First-principles data

MACE-MPA-0+D3(BJ) (machine-learned potential) gives ordered AlAs₀.₅P₀.₅ (Cm) a c44 of 34.00 GPa.
PET-OMat-S (machine-learned potential) gives ordered Ta₀.₅Nb₀.₅Ru (P4/mmm) a c44 of 68.56 GPa.
PET-OMAD-S (machine-learned potential) gives HfSiC₂ (R3m) (remark: doubtful: the cell is unstable against strain in DFT) a c44 of 21.19 GPa and a Voigt-Reuss-Hill Poisson ratio ν_VRH of 0.353.
PET-OMAD-S (machine-learned potential) gives AlGa₆P₂As₅ (R3m) a c44 of 33.09 GPa, a Voigt-Reuss-Hill Poisson ratio ν_VRH of 0.263 and a Vickers hardness predicted by an empirical model of 5.776 GPa.
PET-OMAD-S (machine-learned potential) gives Ti₂Hf₂C₃N (R3m) a c44 of 186.3 GPa and a Voigt-Reuss-Hill Poisson ratio ν_VRH of 0.214.
MACE-MPA-0 (machine-learned potential) gives Al₂AgPd₄Li (R-3m) a c44 of 34.30 GPa.
DFT (PBE) gives Sn7Ge3Si2 (P3m1) (remark: doubtful) a c44 of 24.69 GPa, a Voigt-Reuss-Hill Poisson ratio ν_VRH of 0.318 and a Vickers hardness predicted by an empirical model of 2.813 GPa.
EAM (force field) gives Al₃CuPt (P3m1) (remark: doubtful: it relaxed to a cell whose proportions differ from the given one's by over 8%) a c44 of 21.77 GPa.
MACE-MPA-0 (machine-learned potential) gives Nb₂MgPbSr₂O₉ (P-3m1) a c44 of 65.95 GPa, a highest Γ-point phonon frequency of the simulation cell of 791.7 cm-1, a Voigt-Reuss-Hill Poisson ratio ν_VRH of 0.275, a longitudinal wave speed cL in a polycrystal of 6.064 km s⁻¹, a shear sound speed (polycrystalline) of 3.378 km s⁻¹ and a Debye temperature from elastic wave velocities of 470.7 K.
MEAM (force field) gives Cu₃Co (R-3m) a c44 of 45.57 GPa.
MACE-MPA-0 (machine-learned potential) gives Hf₃La₄O₁₂ (R-3) a c44 of 74.60 GPa, a highest Γ-point phonon frequency of the simulation cell of 717.7 cm-1, a Voigt-Reuss-Hill Poisson ratio ν_VRH of 0.287, a longitudinal wave speed cL in a polycrystal of 5.466 km s⁻¹, a shear sound speed (polycrystalline) of 2.987 km s⁻¹ and a Debye temperature from elastic wave velocities of 413.7 K.
MACE-MPA-0+D3(BJ) (machine-learned potential) predicts that ordered In₀.₅AlGa₀.₅O₃ (R3) has a c44 of 97.16 GPa, a highest Γ-point phonon frequency of the simulation cell of 692.9 cm-1, a mixing energy relative to InGa₃O₆ and InAl₃O₆ in the R3 structure of -0.595 meV atom⁻¹, a Voigt-Reuss-Hill Poisson ratio ν_VRH of 0.279, a longitudinal wave speed cL in a polycrystal of 7.743 km s⁻¹ and a shear sound speed (polycrystalline) of 4.285 km s⁻¹.